Calculated properties

At the PBEsol ΔSCF on r²SCAN+rVV10 geometries level, an N atom (bonded to 2 C and Si, and to Ga of the surface) of intact adsorbed SiH3(NiPr2) on bare GaN(10-10) surface (coverage 1.01 per nm²) (remark: not checked against measurements; at best metastable, as a reacted form is lower) shows a core-level N 1s binding-energy shift (relative to N bonded to 2 C and Si in gaseous SiH3(NiPr2)) of 0.86 eV.
According to r²SCAN ΔSCF on r²SCAN+rVV10 geometries, an N atom (in a molecule with no bond to the surface; bonded to 2 H and N) of intact adsorbed N2H4 on α-cristobalite SiO<sub>2</sub> (101) with a trimethylsiloxy grafting density of 2.4 nm⁻² and a surface OH density of 2.4 nm⁻² (coverage 0.61 per nm²) (remark: not checked against measurements; one of several forms of this termination) has a core-level N 1s binding-energy shift (relative to N bonded to 2 H and N in gaseous N2H4) of -1.29 eV, an initial-state part of the N 1s shift (relative to N bonded to 2 H and N in gaseous N2H4) of -0.01 eV and a final-state (screening) part of the N 1s shift (relative to N bonded to 2 H and N in gaseous N2H4) of -1.28 eV.
According to PBEsol ΔSCF on r²SCAN+rVV10 geometries, an N atom (in C6H19HfN3; bonded to 2 C and Hf, and to Hf of the surface) of reacted Hf(NMe2)4 (split into C6H19HfN3 (with H from the slab, on Hf and O) and C2H7N (with H from the slab, with no bond to the surface)) on hydroxylated m-HfO<sub>2</sub>(-111) with 2.3 terminal OH, 2.3 bridging OH and 2.3 H<sub>2</sub>O per nm² (coverage 0.76 per nm²) (remark: not checked against measurements; other products may be lower) has a core-level N 1s binding-energy shift (relative to N bonded to 2 C and Hf in gaseous Hf(NMe2)4) of -0.17 eV.
At the PBEsol ΔSCF on r²SCAN+rVV10 geometries level, an N atom (bonded to 2 C and Zr, and to Ti of the surface; one of 3 alike) of intact adsorbed Zr(NMe2)4 on bare (001) surface of C54-TiSi<sub>2</sub> (coverage 0.64 per nm²) (remark: not checked against measurements; the thin slab distorts; the surface is metastable, as it has a lower form; a bond of the surface opens) shows a core-level N 1s binding-energy shift (relative to N bonded to 2 C and Zr in gaseous Zr(NMe2)4, after adding the adsorbate-free surface's work function) of -0.30 eV.
At the PBEsol ΔSCF on r²SCAN+rVV10 geometries level, an N atom (bonded to 3 Si of the surface) of reacted NF3 (split into N (on Si) and 3 × F (on Si)) on Si(100)-(2×1), with one F on each dimer atom (coverage 0.85 per nm²) (remark: not checked against measurements; other products may be lower) shows a core-level N 1s binding-energy shift (relative to N bonded to 3 F in gaseous NF3) of -10.08 eV.
At the r²SCAN ΔSCF on r²SCAN+rVV10 geometries level, an N atom (bonded to 2 C and Hf; one of 2 alike) of intact adsorbed Hf(NMe2)4 on bare InP(110) surface (coverage 0.68 per nm²) (remark: not checked against measurements) shows a core-level N 1s binding-energy shift (relative to N bonded to 2 C and Hf in gaseous Hf(NMe2)4) of -0.06 eV, an initial-state part of the N 1s shift (relative to N bonded to 2 C and Hf in gaseous Hf(NMe2)4) of 1.21 eV and a final-state (screening) part of the N 1s shift (relative to N bonded to 2 C and Hf in gaseous Hf(NMe2)4) of -1.27 eV.
At the r²SCAN ΔSCF on r²SCAN+rVV10 geometries level, an N atom (bonded to 2 C and Hf, and to Pd of the surface; one of 2 alike) of intact adsorbed Hf(NMe2)4 on bare Pd(111) (coverage 0.95 per nm²) (remark: not checked against measurements) shows a core-level N 1s binding-energy shift (relative to N bonded to 2 C and Hf in gaseous Hf(NMe2)4, after adding the adsorbate-free surface's work function) of 0.04 eV, an initial-state part of the N 1s shift (relative to N bonded to 2 C and Hf in gaseous Hf(NMe2)4, after adding the adsorbate-free surface's work function) of 2.84 eV and a final-state (screening) part of the N 1s shift (relative to N bonded to 2 C and Hf in gaseous Hf(NMe2)4, after adding the adsorbate-free surface's work function) of -2.80 eV.
At the HSE06 ΔSCF on r²SCAN+rVV10 geometries level, an N atom (in H3N2; bonded to H and N, and to In of the surface) of the adsorbed product of the step N2H4 → NHNH2* + H* (N2H4 dissociates at a bond to H) on bare InAs(110) surface (coverage 0.64 per nm²) (remark: not checked against measurements; the product may have lower forms) shows a core-level N 1s binding-energy shift (relative to N bonded to 2 H and N in gaseous N2H4) of -3.50 eV.
According to HSE06 ΔSCF on r²SCAN+rVV10 geometries, a surface N atom (bonded to 3 Al, and to Ru of the adsorbate; level with the adsorbate-free surface's top heavy atom; one of 2 alike) beside adsorbed RuCp2 (with a ligand detached from its metal) on bare AlN(10-10) surface (coverage 1.08 per nm²) (remark: its lab check passed, but had no case like this; partly dissociated, with a bond stretched by over 18%) has a core-level N 1s binding-energy shift (relative to the substrate's own line) of -0.28 eV.
At the r²SCAN ΔSCF on r²SCAN+rVV10 geometries level, an N atom (in C4H13N2Si; bonded to 2 H and Si) of the adsorbed product of the step N-SiH2(NEt2)* + NH2 → N-SiH(NH2)(NEt2)* + H (earlier: SiH2(NEt2)2 binds at N-H and loses NEt2 as HNEt2) on β-Si<sub>3</sub>N<sub>4</sub>(0001) slab terminated by 6.0 NH<sub>2</sub> and 6.0 NH per square nanometer of surface (coverage 0.67 per nm²) (remark: not checked against measurements; the product may have lower forms) shows a core-level N 1s binding-energy shift (relative to N bonded to 2 C and Si in gaseous SiH2(NEt2)2) of -0.84 eV, an initial-state part of the N 1s shift (relative to N bonded to 2 C and Si in gaseous SiH2(NEt2)2) of -0.59 eV and a final-state (screening) part of the N 1s shift (relative to N bonded to 2 C and Si in gaseous SiH2(NEt2)2) of -0.25 eV.
According to r²SCAN ΔSCF on r²SCAN+rVV10 geometries, an N atom (bonded to 2 C and Si) of intact adsorbed SiH3(NiPr2) on pristine (-111) facet of m-ZrO<sub>2</sub> (coverage 0.75 per nm²) (remark: not checked against measurements) has a core-level N 1s binding-energy shift (relative to N bonded to 2 C and Si in gaseous SiH3(NiPr2)) of -0.72 eV, an initial-state part of the N 1s shift (relative to N bonded to 2 C and Si in gaseous SiH3(NiPr2)) of 0.73 eV and a final-state (screening) part of the N 1s shift (relative to N bonded to 2 C and Si in gaseous SiH3(NiPr2)) of -1.45 eV.
According to r²SCAN ΔSCF on r²SCAN+rVV10 geometries, an N atom (in C6H15InN; bonded to 3 C; accepting an H bond from O) of the adsorbed product of the step O-H* + InMe2(dmp) → O-InMe(dmp)* + CH4 (dmp = 3-dimethylaminopropyl) on hydroxylated w-ZnO(0001) with a bridging OH coverage of 5.6 nm⁻² (coverage 0.92 per nm²) (remark: not checked against measurements; the slab has an unscreened polarization field; the product may have lower forms) has a core-level N 1s binding-energy shift (relative to N bonded to 3 C and In in gaseous InMe2(dmp)) of -2.36 eV, an initial-state part of the N 1s shift (relative to N bonded to 3 C and In in gaseous InMe2(dmp)) of -1.57 eV and a final-state (screening) part of the N 1s shift (relative to N bonded to 3 C and In in gaseous InMe2(dmp)) of -0.79 eV.
At the HSE06 ΔSCF level, an N atom (bonded to 1 Al at 1.90 Å and 3 Ga at 1.94 to 1.98 Å; 3.2 Å from the defect's centre; 1.0 Å into the Al0.25Ga0.75N from the interface at the Ga face (0001) of GaN) at an N vacancy (charge +1; 1.0 Å into the Al0.25Ga0.75N from the interface at the Ga face (0001) of GaN) in a stack of fully strained Al<sub>0.25</sub>Ga<sub>0.75</sub>N on (0001) GaN (remark: atoms' shifts narrowly missed their lab check; one small model of the interface; the alloy is an ordered stand-in) shows a core-level N 1s binding-energy shift (relative to the same atom without the defect) of 0.41 eV.
According to r²SCAN ΔSCF on r²SCAN+rVV10 geometries, an N atom (bonded to H, C and Si, and to Ta of the surface; one of 2 alike) of intact adsorbed SiH2(NHtBu)2 on TaN(100) (cubic, clean, distorted) (coverage 0.65 per nm²) (remark: not checked against measurements; the thin slab distorts; the surface is metastable, as it has a lower form; the slab is probably too thin, so it may be 0.4 eV off; the hole is probably overscreened in this small cell) has a core-level N 1s binding-energy shift (relative to N bonded to H, C and Si in gaseous SiH2(NHtBu)2, after adding the adsorbate-free surface's work function) of -0.37 eV and a final-state (screening) part of the N 1s shift (relative to N bonded to H, C and Si in gaseous SiH2(NHtBu)2, after adding the adsorbate-free surface's work function) of -2.33 eV.
At the PBEsol ΔSCF on r²SCAN+rVV10 geometries level, an N atom (bonded to 2 C and Hf) of intact adsorbed Hf(NEtMe)4 on bare W(110) (coverage 0.67 per nm²) (remark: not checked against measurements; the hole is probably overscreened in this small cell; a charge-transfer final state, so the main line may lie higher) shows a core-level N 1s binding-energy shift (relative to N bonded to 2 C and Hf in gaseous Hf(NEtMe)4, after adding the adsorbate-free surface's work function) of 0.23 eV.
According to PBEsol ΔSCF on r²SCAN+rVV10 geometries, an N atom (in C12H33N4Zr; bonded to H, 2 C and Zr) of reacted Zr(NEtMe)4 (turned into C12H33N4Zr (with H from the slab, on Ga and O)) on amorphous InGaZnO4 with 6.9 OH per nm² (coverage 0.43 per nm²) (remark: not checked against measurements; one small patch, and a learned potential made the glass; the surface is metastable, as it has a lower form; other products may be lower) has a core-level N 1s binding-energy shift (relative to N bonded to 2 C and Zr in gaseous Zr(NEtMe)4) of 1.53 eV.
At the PBEsol ΔSCF on HSE06 geometries level, an N atom (bonded to 3 Si at 1.71 to 1.76 Å; 6.6 Å from the defect's centre; 2.9 Å into the amorphous Si3N4 from the interface) at interstitial O (charge -2; 0.8 Å into the amorphous SiO2 from the interface) in a stack of Si<sub>3</sub>N<sub>4</sub> capped with SiO<sub>2</sub> (remark: atoms' shifts narrowly missed their lab check; one small model of the interface; atoms move off their sites; not converged with the cell's size) shows a core-level N 1s binding-energy shift (relative to the same atom without the defect) of -0.68 eV and an initial-state part of the N 1s shift (relative to the same atom without the defect) of -0.71 eV.
At the PBEsol ΔSCF on r²SCAN+rVV10 geometries level, an N atom (in H3N2; bonded to 2 H and N, and to Al of the surface) of the adsorbed product of the step N2H4 → NHNH2* + H* (N2H4 dissociates at a bond to H) on adsorbate-free Al(111) (coverage 0.91 per nm²) (remark: not checked against measurements; the product may have lower forms) shows a core-level N 1s binding-energy shift (relative to N bonded to 2 H and N in gaseous N2H4, after adding the adsorbate-free surface's work function) of -0.87 eV.